Computed values

compound  space group  case  method  remark  result
titanium  No. 191  -0.5% axial strain in the [0001] direction  optB88-vdW  -  mean carrier speed at the Fermi energy 2.164 10⁵ m/s
Re3Si (rhenium silicide)  No. 225  lattice parameters set to Ti3Si values  optB86b-vdW  doubtful  mean carrier speed at the Fermi energy 3.390 10⁵ m/s
intermetallic HfNb2In  No. 123  -  HSE06  doubtful  mean carrier speed at the Fermi energy 4.080 10⁵ m/s
merenskyite (palladium ditelluride)  -  [0001]–[1-100] shear strain: +0.75%  HSE06  doubtful  mean carrier speed at the Fermi energy 6.689 10⁵ m/s
intermetallic CuAg  No. 51  -  r2SCAN-L  doubtful  mean carrier speed at the Fermi energy 9.798 10⁵ m/s
intermetallic BaPd2  No. 191  -  PBEsol  doubtful  mean carrier speed at the Fermi energy 4.684 10⁵ m/s
anti-CdI2-type ditantalum carbide  -  (10-10)-plane biaxial strain: -4.5%, cell clamped out of plane  HSE06  doubtful  mean carrier speed at the Fermi energy 5.681 10⁵ m/s
L12 Ni3Fe  Pm-3m  +4.5% biaxial strain in the (111) plane, other dimensions held  r2SCAN  doubtful  mean carrier speed at the Fermi energy 3.546 10⁵ m/s
NiAs-type scandium monotelluride  No. 194  [1-100]–[11-20] shear strain: +2.25%  r2SCAN  doubtful  mean carrier speed at the Fermi energy 2.981 10⁵ m/s
wolfram  -  -  LDA  -  mean carrier speed at the Fermi energy 8.019 10⁵ m/s
intermetallic V2MoFe  No. 225  -  OFR2  doubtful  mean carrier speed at the Fermi energy 2.545 10⁵ m/s
tantalum mononitride  No. 186  -  r2SCAN+rVV10  doubtful  mean carrier speed at the Fermi energy 2.456 10⁵ m/s
Cu3Au-type PtCu3  -  +3% axial strain in the [110] direction  r2SCAN  doubtful  mean carrier speed at the Fermi energy 5.780 10⁵ m/s
titanium(IV) selenide  No. 166  biaxial ε_∥ = +2.4%, (0001) plane  rev-vdW-DF2  -  mean carrier speed at the Fermi energy 3.362 10⁵ m/s; strain energy 8.534 meV per atom; mean in-plane stress (negative in compression) 2.598 GPa
intermetallic CuCo3  No. 187  -  PBEsol  -  mean carrier speed at the Fermi energy 2.760 10⁵ m/s; spin polarization P close to the Fermi level -65.36 %; maximum site-projected spin moment 1.564 μ_B
Hf2GaC  R3m  at 6 GPa  HSE06  -  mean carrier speed at the Fermi energy 7.565 10⁵ m/s